DFT results

compound	space group	case	functional	remark	result
gaseous [BH2(NEt2)]2	-	-	PBE0-D3(BJ)	-	electric dipole moment 0.03 D; E(HOMO) -7.34 eV; calculated frontier orbital energy gap 7.17 eV; ZPVE 867.0 kJ/mol; entropy at 298 K and standard pressure 480 J/(mol K); harmonic ν̃ of the most intense IR band 2533 1/cm
zinc oxide ZnO	-	nitrogen replacing oxygen, optimal growth conditions for doping, N at -1.03 eV and O at -3.28 eV on a chemical-potential scale where the pure elements are 0	r²SCAN with HSE06 band edges	not checked against measurements	energy of formation for net charge +1 with the electron chemical potential at the VBM 1.69 eV; energy of formation for net charge 0 with the electron chemical potential at the VBM 2.50 eV; energy of formation for net charge -1 with the electron chemical potential at the VBM 4.07 eV; energy of defect formation with the Fermi level at the gap centre 2.50 eV
O-transfer channel of the gas-phase CrO2Cl2 + CO reaction leading to CrOCl2 + CO2	-	-	transition-state theory with Eckart tunneling on PBE0-D3(BJ)//ωB97X-D3(BJ)	the same calculation in ωB97M-V missed its lab check on rates; spin-contaminated; needs a change of spin, so may be far slower	log10 of the high-pressure-limit rate constant (cm³ molecule⁻¹ s⁻¹) for the singlet pathway at 100 °C -21.7; log10 of the high-pressure-limit rate constant (cm³ molecule⁻¹ s⁻¹) for the singlet pathway at 200 °C -19.7; log10 of the high-pressure-limit rate constant (cm³ molecule⁻¹ s⁻¹) for the singlet pathway at 300 °C -18.4; log10 of the high-pressure-limit rate constant (cm³ molecule⁻¹ s⁻¹) for the singlet pathway at 400 °C -17.5
the gas-phase reaction Y(thd)3 → Y(thd)2 + thd	-	thd: 2,2,6,6-tetramethyl-3,5-heptanedionato	r²SCAN-D4//PBE0-D3(BJ)	not checked against measurements; the functionals disagree widely; the program warned about an electronic state	bond dissociation enthalpy at 298 K 487.0 kJ/mol
yttrium cobalt silicide YCo2Si2	I4/mmm, tetragonal	monocrystalline with (001) top facet, current flow along [100], zero surface specularity	r²SCAN + a Boltzmann size-effect model	not checked against measurements; its bulk resistivity comes from a calculation that missed its lab check	thin-film resistivity at 295 K and 5 nm thickness 33.8 uOhm cm; thin-film resistivity at 295 K and 10 nm thickness 26.1 uOhm cm; thin-film resistivity at 295 K and 20 nm thickness 21.4 uOhm cm
180° DW on (10-10) in wurtzite-type Al0.954La0.046N	-	inversion boundary IDB* with zigzag structure, one sample of random alloy disorder on 216 sites	LDA on r²SCAN+rVV10 geometries	not checked against measurements	domain wall energy 227 mJ/m²; mean barrier for sideways motion of the flat domain wall by one step 507 mJ/m²
HBr adsorbed on Si(100)-(2×1), with one OH and one H on each dimer, and every OH on the same side of the row	-	coverage 0.85 per nm², intact	RPA@PBEsol//r²SCAN+rVV10	not checked against measurements; at best metastable, as a reacted form is lower in r2SCAN+rVV10	adsorption energy (negative if bound) -0.27 eV
amorphous In-Zn oxide (In:Zn = 2:1)	-	In atom (bonded to 5 O; 3.50 Å from the defect) (the higher in coupling of 2 such) at interstitial H (charge -1; as H on metal; nearest metals Zn at 1.6 Å, Zn at 1.7 Å, In at 3.0 Å, Zn at 3.3 Å and In at 3.4 Å)	LAK on r²SCAN geometries	such values missed their lab check, which had only other elements; a learned potential made the glass; usually not the lowest form at this charge	quadrupole coupling constant C_Q of ¹¹⁵In 277 MHz
monoclinic ZrO2	P21/c	Ni migration by the interstitial mechanism, path: the lowest for long-range travel within one plane, charge 0	DFT-HSE06	not checked against measurements	E_mig 1.72 eV; pressure derivative of the migration barrier, dE_m/dP 7.6 Å3; strain derivative of the migration barrier for biaxial strain in the (001) plane (tensile positive) -94 meV/%; change in migration barrier per unit tensile strain, uniaxial stress along [100] -65 meV/%
the gas-phase dissociative electron attachment e⁻ + TaO2H → Ta(O)H⁻ + O	-	-	CCSD(T)//ωB97X-D3(BJ)	not checked against measurements; spin-contaminated	minimum energy thermochemically required for the reaction at 0 K 5.82 eV
isolated neutral Ar–As atom pair	-	lowest potential curve found, separated-atom asymptote set to zero	scalar-relativistic LDA	not checked against measurements	interaction energy ΔE_int at 0.5 Å 1147.2 eV; interaction energy ΔE_int at 0.6 Å 627.1 eV; interaction energy ΔE_int at 0.7 Å 373.6 eV; interaction energy ΔE_int at 0.8 Å 239.0 eV; interaction energy ΔE_int at 0.9 Å 158.6 eV; interaction energy ΔE_int at 1 Å 106.2 eV
the reaction (EtCp)* → cyclo[C(CH2CH3)CCHCHCH]* + H* on Ru(10-15)	-	-	harmonic transition-state theory on r²SCAN+rVV10//rev-vdW-DF2	the same calculation in rev-vdW-DF2 missed its lab check on barriers	log10 k_fwd (s⁻¹) at 200 °C 10.2; log10 k_fwd (s⁻¹) at 300 °C 10.7; log10 k_fwd (s⁻¹) at 400 °C 11.1; log10 of the reverse rate constant in s⁻¹ at 300 °C, per site at unit coverages 5.6
cubic diamond (C)	-	substitutional titanium, charge state 0, 1×10²⁰ defects per cm³	r²SCAN + T-matrix and Boltzmann transport	this method missed its lab check	κL (300 K, defect mass perturbation only) 729 W/(m·K); lattice thermal conductivity at 300 K with defect scattering from force-constant changes only 795 W/(m·K)
water molecule taken up intact or as two OH groups by amorphous InGaZnO4 formed by cooling at 270 kelvin per picosecond	-	at a site beside a void where it rests at charge 0 as two hydroxyls, with O bonded to Ga at 1.91 Å, In at 2.22 Å, Zn at 2.35 Å, and O bonded to Zn at 2.00 Å, Zn at 2.06 Å, In at 2.25 Å	DFT-r2SCAN	a learned potential made the glass; not checked against measurements, and a related check on crystals missed; one site in one model; includes a lasting rearrangement of the glass	total energy of the two-hydroxyl configuration minus that of the molecular configuration -0.90 eV
surface-bound CH3CH2CH2CH2 on aluminum-terminated RuAl(100)	-	-	RPBE//rev-vdW-DF2	the same calculation in rev-vdW-DF2 missed its lab check	formation energy relative to CH4(g) and H2(g) 2.95 eV
bare W(110) vs. a-SiO2 (4.1 OH/nm²)	-	initial uptake of Hf(NO3)4 after the inhibitor aniline (100 Pa; a full layer wherever it stays), precursor pressure of 10 Pa	transition-state theory on optB88-vdW//r²SCAN+rVV10 (no better than guessing on published processes)	r2SCAN+rVV10 missed its lab check on sticking probabilities; first steps on ideal surfaces, not a film's selectivity; one patch of a glass that a learned potential made; the slab has a lower form; this approach missed its lab check on selectivity; uptake on W(110) is rough	log10 of the uptake rate ratio of W(110) to SiO2 at 250 °C 2.4; log10 of the uptake rate ratio of W(110) to SiO2 at 350 °C 3.0
5-atom Mg cluster on the W(110) surface	-	lowest-energy structure found, unreacted with the surface	r²SCAN+rVV10	this method missed its lab check	Eb/n relative to isolated adatoms (positive = attractive) 0.07 eV; ΔE for detaching one adatom to infinite separation on the surface 0.18 eV; energy per metal atom referenced to the bulk phase of the metal -0.68 eV; binding energy per atom relative to free atoms (positive = bound) 2.50 eV; E_3 + E_2 − EN (adsorbed clusters, N the total number of atoms) 0.20 eV
Hf(cyclo[CCHCHCHCH])Cl3 adsorbed on Hf/N-terminated HfN(100)	-	-	rev-vdW-DF2	this method missed its lab check	E_f (vs. Hf(s), CH4(g), HCl(g), H2(g)) -3.35 eV
amorphous In-Zn mixed oxide with a molar In-to-Zn ratio of 1:2	-	O atom (bonded to 2 In and 2 Zn; 3.52 Å from the defect) at interstitial H (charge -1; as H on metal; nearest metals Zn at 1.7 Å, Zn at 1.8 Å, In at 2.1 Å, Zn at 3.1 Å and Zn at 3.7 Å)	DFT-r2SCAN	not checked against measurements; a learned potential made the glass; usually not the lowest form at this charge; without the cell's charged background, about 0.2 eV higher per unit of positive charge; with the core hole its sign may differ	initial-state O 1s core-level binding energy shift relative to the O average in the defect-free film 0.10 eV; O 1s binding energy shift without final-state effects, relative to the same atom in the absence of the defect -0.03 eV
CoSi2	Fm-3m	free-standing 0.87 nm diameter [110] nanowire, 18 atoms per repeat, as Co6Si12	RPBE on rescaled r²SCAN geometries	this method missed its lab check on elements' work functions	Φ 4.59 eV
bilayer of α-In2Se3-type In2S3 (fourfold side down) in AbBcA AcCbA stacking	-	stacking notation starts at the bottom, capitals mark anions	r²SCAN+rVV10	not checked against measurements; rough, as the gap is nearly or fully closed; a layer's own planes slip at some shifts, so it may keep its form only by symmetry	energy relative to AbBcA BaAcB stacking 91.65 meV per unit cell; vertical distance between the nearest atomic planes of adjacent layers 3.787 Å; electrostatic potential difference (vacuum above minus vacuum below) -3160.7 mV
InMe3 adsorbed on hydroxylated hexagonal La2O3(0001), with 10.0 OH per nm²	-	coverage 0.83 per nm², intact	r²SCAN+rVV10	one of several forms of this termination; the surface is metastable, as it has a lower form; a bond of the surface opens	shortest In-O bond length between adsorbate and surface 2.21 Å; largest-magnitude change in In-C bond length on adsorption (signed) 0.033 Å
IrAl	Pm-3m	O trapped at a vacancy of Ir, O next to 4 Al and 1 Ir, including the vacancy's formation, O taken from O2 gas, removed Ir referred to the pure element	RPBE on rescaled r²SCAN geometries	not checked against measurements; the real crystal is probably full of vacancies, unlike this ideal one	heat of solution without zero-point correction -0.70 eV; energy of solution corrected for zero-point vibrations using r2SCAN frequencies -0.68 eV
gaseous PH2(OSiMe3)	-	name: (trimethylsiloxy)phosphine	ωB97X-D3(BJ)	-	distance between the central P atom and a coordinating H atom 1.429 Å; R_P–O 1.631 Å; hydrogen–phosphorus–hydrogen angle 92 deg; bond angle ∠(H–P–O) 101 deg